* Al2NiRu (space group P4/mmm): RPA@PBEsol (remark: doubtful: it includes the strain energy of another functional's geometry) formation energy per atom -0.67 eV per atom